Calculated properties

formula, space group, experiment, theory, remark, formation energy [eV/atom]
AuSnBi, "I4mm, #107", -, HSE06, doubtful: it includes the strain energy of another functional's geometry, 0.06
LiTiRhSn, "F-43m, #216", -, RPA@r2SCAN, doubtful: it includes the strain energy of another functional's geometry, -0.72
In4Ga2N3As3, P3m1, -, r2SCAN, -, -0.02
YC, Fm-3m, -, PBEsol, -, -0.01
GdY3Ti4O12, "Pm, #6", -, r2SCAN, not the ground state, -3.53
GeSb2Se2Te2, "R-3m, #166", -, SevenNet-l3i5 (machine-learned potential), -, -0.02
TlGaCl6, "C2, #5", -, PBEsol, doubtful: it includes the strain energy of another functional's geometry, -0.98
Sc4RhCo3, P4/mmm, -, MACE-MPA-0 (machine-learned potential), -, -0.52
FeRh4Si2, R-3m, -, PET-OMat-S (machine-learned potential), -, -0.59
Sc5BiSe4, "Immm, #71", -, SCAN+rVV10, doubtful: it includes the strain energy of another functional's geometry, -1.57
kotulskite (PdTe), P63/mmc, formation enthalpy -9 kcal/mol (298 K), rSCAN, -, -0.35
NbWAl6, "C2/m, #12", -, revTPSS, doubtful: it includes the strain energy of another functional's geometry, -0.27
Nb3WCo2Ge3, "Amm2, #38", -, HSE06, doubtful, -0.34
In3GaAs2Sb2, Pmm2, -, GAM, -, -0.09
TeSe3O8, "C2, #5", -, r2SCAN, -, -0.81
ordered AgAlSe0.5S1.5, "C2, #5", -, PBEsol+D3, -, -0.81
KNaMnH6, "P42/mmc, #131", -, PBEsol, -, -0.07
Mg2Pd2TeSeO12, "C2, #5", -, HSE06, -, -1.09
MoRh3Pt4, I4/mmm, -, r2SCAN, -, -0.16
ordered In0.6Al0.4P0.6Sb0.4, "Imm2, #44", -, AM05, doubtful: it includes the strain energy of another functional's geometry, -0.18
Nb3Au4, "I4/mmm, #139", -, MACE-MPA-0 (machine-learned potential), -, -0.07
La2MnFeO6, "R-3, #148", -, r2SCAN, -, -2.92
ordered Ta0.5Nb0.5W3, "P4/mmm, #123", -, r2SCAN, -, -0.08
Ta2Sn3Se10, P-3m1, -, rev-vdW-DF2, -, -0.47
Co3Ga2B2, "Cmmm, #65", -, MACE-MPA-0 (machine-learned potential), -, -0.23
ordered Cs0.25K0.25Na0.5ZnP, "I4mm, #107", -, N12, -, -0.33
Pb2MgSTeSe, "Cm, #8", -, PBEsol, -, -0.67
Ca2CdTe3, Immm, -, r2SCAN, -, -1.38
Ti2CdI4, C2/m, -, PBEsol, -, -0.71
Cu6Sn, "R-3m, #166", -, optB88-vdW, doubtful: it includes the strain energy of another functional's geometry, 0.07
AlYZn2, "Fm-3m, #225", -, WC, -, -0.32
ZrCo3Al2, P4/mmm, -, HSE06, doubtful: it includes the strain energy of another functional's geometry, -0.24